## In solute at the Σ11 (332)/[1-10] symmetrical tilt grain boundary of bcc Mo, one solute atom per 0.93 nm²
r²SCAN results
remark: not checked against measurements
segregation energy to the free surface, referenced to a substitutional solute in bulk Mo, without solute migration to another surface site after cleavage (negative favours segregation): -1.87 eV